Computed values

With MACE-MPA-0 (machine-learned potential), we obtain for BaSr3Cu2Si4O14 [No. 8] a volume per atom of 15 Å3/atom.
With PET-MAD-S 1.6 (machine-learned potential), we obtain for CdHg3Te4 [No. 31] a volume per atom of 35 Å3/atom.
Calculations on Ba6GaSb2 [No. 189] with PBEsol yield a volume per atom of 40 Å3/atom.
With r²SCAN+rVV10, we obtain for Ba2CuAsO [P21/m] a volume per atom of 24 Å3/atom.
Calculations on NaLa2TlSe2S2 [P2/m] with r²SCAN yield a volume per atom of 30 Å3/atom.
With r²SCAN, we obtain for RbZnAuTe2 [No. 67] a volume per atom of 34 Å3/atom.
Calculations on Pd2AuGa2 [No. 127] with PET-OMat-S (machine-learned potential) yield a volume per atom of 16 Å3/atom.
Calculations on Mg3Y3IrZn2 [P-62m] with PBEsol yield a volume per atom of 22 Å3/atom.
With r²SCAN, we obtain for Mg2Cd4SSe5 [No. 1] a volume per atom of 27 Å3/atom.
Calculations on Ba4Sr3Ca2 [No. 12] with r²SCAN+SOC yield a volume per atom of 56 Å3/atom.
With r²SCAN+D3(BJ), we obtain for Nb2BAs [P63/mmc] a volume per atom of 15 Å3/atom.
Calculations on ScCu5 [F-43m] with r²SCAN yield a volume per atom of 13 Å3/atom.